Calculated properties

Formula, System, Functional, Remark, "log10 of the reactive sticking coefficient at 300 °C, neglecting site blocking by the layer"
the reaction H2O* → OH* + H* on Ru(0001) precovered with 9.8 CO per nm², 1.02 nm² cell, harmonic transition-state theory on rev-vdW-DF2, this method missed its lab check on clean surfaces' barriers; any barrier to entering the layer is left out, -4.5